First-principles data

| formula | symmetry | theory | remark | net magnetic moment [μB/atom] |
|---|---|---|---|---|
| Rb₃DyV₂O₈ | P3̄m1 | r²SCAN | 4f moments left out | 0.0 |